Simulation summary

orthorhombic MnVRh10 in Imm2
functional: SevenNet-0 (machine-learned potential)
remark: not the ground state
minimum optical phonon frequency ω_min at the Γ point (imaginary modes negative): 90.93 cm⁻¹

monoclinic ordered CuInS1.5Te0.5 in C2
functional: PBE0
calculated min. direct gap: 1.796 eV

monoclinic ordered Hf0.5Zr0.25Ti0.25N in C2/m, -1% [100] uniaxial strain
functional: DFT-PBEsol
volume: 11.0 A^3/atom

trigonal SrCoGaO6 in P312
functional: PET-OMat-S (machine-learned potential)
arithmetic mean of the Voigt and Reuss shear moduli: 29.33 GPa
Young's modulus E in the Hill approximation: 78.78 GPa
C11: 144.4 GPa
C12: 87.61 GPa
C13: 58.20 GPa
C33: 92.29 GPa

trigonal Ni2Cu in P-3m1, under biaxial strain of +0.75% in the (0001) plane
functional: EAM (force field)
volume: 11.3 A^3/atom

hexagonal Fe2Co7 in P-62m
functional: PET-OMat-S (machine-learned potential)
remark: without LO-TO splitting
ω_max(Γ): 284 cm⁻¹

Pd4NiAgSn2 in Pmmm
functional: SevenNet-0 (machine-learned potential)
volume: 16.4 A^3/atom

orthorhombic La4AsPTe2 in Pmm2, under biaxial strain of -2% in the (001) plane
functional: DFT-r2SCAN
volume: 30.8 A^3/atom

monoclinic ordered Zr0.25Ti0.75Se3 in Cm, +0.5% [100] uniaxial strain
functional: HSE06+D3
longest Zr bond length in the first coordination shell: 2.881 Å
mean transverse strain ε_trans: -0.085 %

orthorhombic ordered NiGe0.5Si0.5 in Pmc21
functional: LAK
remark: doubtful
density of states within about 0.2 eV of the Fermi energy: 0.248 states/eV per atom

monoclinic KNaZnO2 in C2/m
functional: DFT-r2SCAN
crystallographic density Dx: 3.530 g cm⁻³
mean distance to the closest neighbouring atom: 2.175 Å
cell length a: 12.27 Å
unit cell dimension b: 3.470 Å
lattice parameter c: 8.695 Å
∠(a, c) of the conventional cell: 125.8 deg

rhombohedral ordered Sn0.5Ge0.5Se0.5Te0.5 in R-3m, R-3m ordered phase, 38% dissimilar pairs
functional: SOGGA
density of states within about 0.4 eV of the Fermi energy: 0.102 states/eV per atom

trigonal Hg6S5Se in P31m, constrained to the Cd6S5Se lattice
functional: DFT-HSE06
calculated energy gap: 0.39 eV

orthorhombic TiCrAs2 in Pmc21
functional: DFT-r2SCAN
remark: doubtful
density of states within about 0.2 eV of the Fermi energy: 0.482 states/eV per atom
near-EF spin polarization: 21.43 %
max. atomic spin moment ms: 3.290 μ_B

orthorhombic ZrMnPt2 in Pmmm
functional: PBEsol+DMFT
remark: not the ground state
highest long-lived on-site d-electron moment in the paramagnetic (PM) phase: 2.992 μ_B
maximum equal-time d-shell moment: 3.285 μ_B

orthorhombic Pt3Cu2Al in Cmmm
functional: EAM (force field)
remark: doubtful: it relaxed to a cell whose proportions differ from the given one's by over 8%; without LO-TO splitting
ω_max(Γ): 292 cm⁻¹

rhombohedral YRu in R-3m
functional: DFT-PBEsol
longitudinal wave speed cL in a polycrystal: 4.292 km s⁻¹
transverse wave speed cT in a polycrystalline solid: 1.946 km s⁻¹
Debye temperature from elastic wave velocities: 242.5 K

rhombohedral CdSc2S4 in R-3m
functional: SCAN0
calculated energy gap: 3.93 eV
experiment: CdSc2S4 (spinel, Fd-3m): optical gap 2.3 eV (optical absorption)

ScHfPb in P4/nmm
functional: DFT-PBEsol
volume: 23.3 A^3/atom

orthorhombic CuAgSb2S4 in Pmn21
functional: DFT-r2SCAN
cell length a: 3.835 Å
unit cell dimension b: 6.198 Å
lattice parameter c: 15.06 Å
crystallographic density Dx: 5.041 g cm⁻³
mean distance to the closest neighbouring atom: 2.378 Å

orthorhombic Hf3Co2Pt2Si5 in Pmm2
functional: MACE-MPA-0 (machine-learned potential)
volume: 16.7 A^3/atom

orthorhombic VMoCu14 in Imm2
functional: SOGGA
density of states within about 0.4 eV of the Fermi energy: 0.623 states/eV per atom
near-EF spin polarization: 10.69 %
max. atomic spin moment ms: 1.520 μ_B

CaCuAs in P-62m
functional: DFT-PBEsol
relative total energy (P63/mmc phase taken as zero): 76.17 meV/atom

tetragonal Al2GeS in I-42d
functional: TASK
directional harmonic mean hole mass ⟨1/mh*⟩⁻¹: 0.569 m_e
median energy of optical excitations: 5.245 eV